Simulation summary

Calculations on an M-phase (P21/c) ZrO2 (001) film with 6 layers of metal ions and vacuum on both sides (2×1 cell, bare, doped with 2 Sc for Zr and 1 O vacancy per 54 Å² cell, dopants in the middle layers) with LDA on r2SCAN+rVV10 geometries (remark: not checked against measurements; the doped film is only metastable; includes a rearrangement of a face) yield a solution energy (taking up bixbyite Sc2O3 and giving off monoclinic ZrO2) of 0.658 eV per Sc and a magnitude of the change on doping in the vacuum-level step of 0.23 eV.